Simulation summary

Ca2TiSnO6 in Fm-3m; DFT-PBEsol; min. optical phonon freq. at Γ (imag. as negative): -226.1 cm⁻¹; mean electronic dielectric constant ε$_∞$: 4.915; static refractive index n(0) averaged over directions: 2.217; optical anisotropy Δn (n$_e$ − n$_o$): 0.000
YH2F in P4/mmm; vdW-DF-C09; min. optical phonon freq. at Γ (imag. as negative): -229.3 cm⁻¹
rhombohedral GaAlNP in R3m, rhombohedral, at a pressure of 5 GPa; DFT-PBEsol; min. optical phonon freq. at Γ (imag. as negative): 112.6 cm⁻¹
rhombohedral scandium aluminum oxide ScAl$_3$O$_6$ in R$\bar{3}$, rhombohedral; DFT-r2SCAN; min. optical phonon freq. at Γ (imag. as negative): 182.5 cm⁻¹; mean electronic dielectric constant ε$_∞$: 3.318; static refractive index n(0) averaged over directions: 1.822; optical anisotropy Δn (n$_e$ − n$_o$): -0.114
trigonal ordered Cd$_{0.5}$Zn$_{0.5}$S$_{0.5}$Se$_{0.5}$ in P3m1, trigonal; PET-OMAD-S (machine-learned potential); min. optical phonon freq. at Γ (imag. as negative): 28.57 cm⁻¹
rhombohedral ordered Ge$_{0.25}$Si$_{0.75}$ in R3m, rhombohedral, biaxial ε$_∥$ = +1.2%, (0001) plane; DFT-PBEsol; min. optical phonon freq. at Γ (imag. as negative): 89.27 cm⁻¹
MoP in P-6m2, at 5 GPa; DFT-PBEsol; min. optical phonon freq. at Γ (imag. as negative): 422.7 cm⁻¹
hexagonal CaCdGeP$_2$ in P6$_3$mc, hexagonal, +2% [11$\bar{2}$0] uniaxial strain; SevenNet-l3i5 (machine-learned potential); min. optical phonon freq. at Γ (imag. as negative): 21.51 cm⁻¹
MoSe$_2$ (molybdenum diselenide), atomically thin sheet, in-plane ε$_{xx}$ = ε$_{yy}$ = +2%; GFN1-xTB (tight binding); min. optical phonon freq. at Γ (imag. as negative): 135.9 cm⁻¹
monoclinic lead germanide PbGe$_3$ in Cm, monoclinic; MACE-MPA-0 (machine-learned potential); min. optical phonon freq. at Γ (imag. as negative): 21.49 cm⁻¹
orthorhombic ordered Ge$_{0.5}$Si$_{0.5}$O$_2$ in Cmmm, orthorhombic, biaxial ε$_∥$ = +1%, (100) plane; DFT-PBEsol; min. optical phonon freq. at Γ (imag. as negative): 186.4 cm⁻¹; mean electronic dielectric constant ε$_∞$: 3.954
L12 AuAg3 in Pm-3m; PW91; min. optical phonon freq. at Γ (imag. as negative): 102.4 cm⁻¹
orthorhombic Sc$_2$B$_2$SbP$_3$ in Fmm2, orthorhombic; PET-OMat-S (machine-learned potential); min. optical phonon freq. at Γ (imag. as negative): 96.83 cm⁻¹
Sc3BSn in Pm-3m, -2% uniaxial strain along [111]; PET-OMat-S (machine-learned potential); min. optical phonon freq. at Γ (imag. as negative): 127.0 cm⁻¹
orthorhombic scandium zirconium oxide Sc$_2$ZrO$_5$ in Cmc2$_1$, orthorhombic; MACE-MPA-0 (machine-learned potential); min. optical phonon freq. at Γ (imag. as negative): 108.9 cm⁻¹
monoclinic ordered Sn$_{0.5}$GeSi$_{1.5}$N$_4$ in Pm, monoclinic, biaxial ε$_∥$ = +1.2%, (010) plane; DFT-PBE; min. optical phonon freq. at Γ (imag. as negative): 91.19 cm⁻¹; mean electronic dielectric constant ε$_∞$: 5.065; static refractive index n(0) averaged over directions: 2.251
monoclinic Si$_2$GeO$_6$ in C2, monoclinic, biaxial ε$_∥$ = +1.6%, (010) plane; rigid-ion Morse (force field); min. optical phonon freq. at Γ (imag. as negative): 124.3 cm⁻¹
rhombohedral Tl$_3$AsS$_3$ in R3m, rhombohedral; DFT-PBEsol; min. optical phonon freq. at Γ (imag. as negative): 23.88 cm⁻¹
tetragonal calcium bismuth tantalum oxide Ca$_2$BiTaO$_6$ in P4/mmm, tetragonal; r2SCAN+rVV10; min. optical phonon freq. at Γ (imag. as negative): -260.3 cm⁻¹
hcp yttrium, uniaxially strained by +1.5% along [11$\bar{2}$0], zero transverse strain; MEAM (force field); min. optical phonon freq. at Γ (imag. as negative): 96.80 cm⁻¹
L10 PtZn in P4/mmm, tetragonal, (001) biaxial strain, ε$_∥$ = +2%, ε$_⊥$ = 0; PET-OMat-S (machine-learned potential); min. optical phonon freq. at Γ (imag. as negative): 137.1 cm⁻¹
cubic hafnium tantalum carbide HfTa$_3$C$_4$ in Pm$\bar{3}$m, cubic, at a pressure of 2.5 GPa; DFT-r2SCAN; min. optical phonon freq. at Γ (imag. as negative): 151.5 cm⁻¹
MgZnO2 in P3m1, -1% biaxial strain in the (0001) plane; PBEsol+D3; min. optical phonon freq. at Γ (imag. as negative): 100.7 cm⁻¹
tetragonal ordered Sn$_{0.5}$Ge$_{0.5}$O in P4/nmm, tetragonal, (001) biaxial strain, ε$_∥$ = +3%, ε$_⊥$ = 0; r2SCAN+rVV10; min. optical phonon freq. at Γ (imag. as negative): -130.1 cm⁻¹